Simulation summary

Compound	Space group	Case	Theory	Remark	Result
InGaZnO4 (amorphous, low density, 5.53 g/cm³)	-	O atom (bonded to 1 Ga and 2 Zn; 2.87 Å from the defect) at an O vacancy holding one H (charge -1; as H on metal; the missing O was bonded to 2 In and 1 Ga; nearest metals Ga at 2.0 Å, In at 2.6 Å, In at 2.9 Å, Ga at 2.9 Å and Zn at 3.3 Å)	DFT-r2SCAN	not checked against measurements; a learned potential made the glass; metals trap two of the electrons, and in HSE06 such forms are almost never as stable as charge +1; without the cell's charged background, about 0.2 eV higher per unit of positive charge; with the core hole its sign may differ	O 1s binding energy shift without final-state effects, relative to the O average in the defect-free film -0.12 eV; change in the atom's initial-state O 1s binding energy on introducing the defect 0.00 eV
Ir (iridium)	Fm-3m	-	PBEsol + non-self-consistent spin-orbit coupling on rescaled r2SCAN geometries	not checked against measurements	ballistic conductance per cross-sectional area of the bulk crystal for [001] transport at room temperature 1.95 ×10¹⁵ S/m²
SiClI3 on Si-terminated Mo3Si(110)	-	-	rev-vdW-DF2	some starts fell apart, so it may be short-lived	shortest bond between an Si atom of the adsorbate and an Si atom of the surface 2.49 Å; shortest I–Mo bond length between adsorbate and surface 2.85 Å; length of the Cl–Si bond in the adsorbed state 2.11 Å; max. Si-I bond length (adsorbate) 2.76 Å
an isolated pair of neutral Ca and Pb atoms	-	lowest electronic state found, spin-unrestricted	scalar-relativistic r2SCAN	-	⟨S**2⟩ at r = 2.2 Å 2.01; ⟨S**2⟩ at r = 2.4 Å 2.44; ⟨S**2⟩ at r = 2.6 Å 2.44